Computed values

## tetragonal zirconium titanium selenide ZrTiSe (space group P4/nmm, tetragonal)
DFT (r2SCAN) results
remark: metallic, and in good metals electrons carry most of the heat
bulk over shear modulus: 1.98
longitudinal sound speed: 4.85 km/s
transverse sound speed: 2.67 km/s
mean sound speed: 2.97 km/s
Debye temperature: 327 K
minimum lattice thermal conductivity: 0.77 W/(m K)

## orthorhombic zinc manganese oxide Zn3Mn2O7 (space group Cmc21, orthorhombic)
r²SCAN+U results
shear modulus: 93.1 GPa
Young's modulus: 243 GPa
Poisson ratio: 0.30
density: 6.05 g/cm³
hydrostatic bulk modulus: 204 GPa
universal anisotropy index: 0.07